{"formula": "monoclinic Pb7Sn3", "sg": "C2/m", "case": "lattice fixed to that of In7Sn3", "xc": "HSEsol", "computed energy band gap [eV]": 0.00}
{"formula": "trigonal Ti3Pt3Ge2Si", "sg": "P3m1", "xc": "WC", "computed energy band gap [eV]": 0.88}
{"formula": "trigonal ordered In0.75Al0.25As0.25Sb0.75", "sg": "P3m1", "xc": "DFT (PBEsol)", "computed energy band gap [eV]": 0.00}
{"formula": "monoclinic AsNO", "sg": "Cc", "case": "lattice fixed to that of PNO", "xc": "DFT (PBEsol)", "computed energy band gap [eV]": 2.34}